Computed values

Crystal & Symmetry & Functional & Result \\
\hline
CsCl-type LuHg & Pm-3m & DFT (r2SCAN) & electrons per atom (filled shells, Lu 5d) 2.5; band centre from the Fermi level (filled shells, Lu 5d) -2.56 eV; electrons per atom (filled shells, Lu 4f) 14; band centre from the Fermi level (filled shells, Lu 4f) -5.79 eV; electrons per atom (filled shells, Hg 5d) 9.8; band centre from the Fermi level (filled shells, Hg 5d) -7.99 eV \\
monoclinic GeNb$_{2}$O$_{6}$ & #9 & DFT (r2SCAN) & bulk over shear modulus 1.81; longitudinal sound speed 6.13 km/s; transverse sound speed 3.46 km/s; mean sound speed 3.84 km/s; Debye temperature 490 K; minimum lattice thermal conductivity 1.3 W/(m K) \\
triclinic C$_{10}$H$_{13}$NO$_{5}$ & #2 & r²SCAN+rVV10 & volume 9 Å³/atom \\
triclinic C$_{18}$H$_{20}$MnN$_{4}$O$_{6}$S$_{2}$ & #2 & r²SCAN+rVV10 & nearest neighbours (Mn–O) 2.10 Å \\
monoclinic Co$_{3}$FeIr & #12 & DFT (r2SCAN) & states at the Fermi level per eV per atom of its element (Fe 3d) 0.54; states at the Fermi level per eV per atom of its element (Co 3d) 0.67; states at the Fermi level per eV per atom of its element (Ir 5d) 0.49 \\
Rb2CeNi3S6 & Fmmm & DFT (r2SCAN) & mean Bader basin volume (Rb) 27.8 Å³; mean Bader basin volume (Ce) 18.8 Å³; mean Bader basin volume (Ni) 14.2 Å³; mean Bader basin volume (S) 28.1 Å³ \\
tetragonal F$_{13}$LiSb$_{4}$ & #82 & DFT (r2SCAN) & mean electron effective mass 2.30 m_e \\
triclinic BiCoO$_{5}$V & #2 & r²SCAN+U & distance to the next valence band of its spin 0.03 eV \\
triclinic Ag$_{2}$F$_{8}$KPt & #2 & DFT (r2SCAN) & formation energy -1.7 eV/atom \\
SrPdZn2Ge & Imm2 & DFT (r2SCAN) & mean Bader charge (Sr) 1.40 e; mean Bader charge (Pd) -0.71 e; mean Bader charge (Zn) -0.07 e; mean Bader charge (Ge) -0.55 e \\
monoclinic Cu$_{2}$MnSe$_{3}$SnTe & #8 & hybrid DFT (HSE06) & computed least direct gap 0.83 eV; computed band gap with spin-orbit coupling 0.79 eV \\
K3Na5Cl8 & R-3m & r²SCAN+rVV10 & distance to the next valence band 0.00 eV \\